With r2SCAN+rVV10, we obtain for CoO2 [R-3m] a formation energy of -1.04 eV per atom.